Calculated properties

r2SCAN ΔSCF on r2SCAN+rVV10 geometries gives a Hf atom (in C5H6HfO; bonded to O and 5 C, and to 3 O of the surface) of the adsorbed product of the step (O)2Hf(C5H5)(NMe2)* + H2O → (O)2Hf(C5H5)(OH)* + HNMe2 (earlier: HfCp(NMe2)3 binds at O-H and loses NMe2 as HNMe2, then the grafted group loses NMe2 as HNMe2 to another O-H) on hydroxylated monoclinic HfO2(-111) surface (2.3 terminal OH/nm², 2.3 bridging OH/nm²) (areal coverage of 0.76 per square nanometer) (remark: not checked against measurements; the product may have lower forms; less sure for a transition metal in a compound) a core-level Hf 4f7/2 binding-energy shift (relative to Hf bonded to 3 N and 5 C in gaseous HfCp(NMe2)3) of 0.72 eV, an initial-state part of the Hf 4f7/2 shift (relative to Hf bonded to 3 N and 5 C in gaseous HfCp(NMe2)3) of 1.43 eV and a final-state (screening) part of the Hf 4f7/2 shift (relative to Hf bonded to 3 N and 5 C in gaseous HfCp(NMe2)3) of -0.71 eV.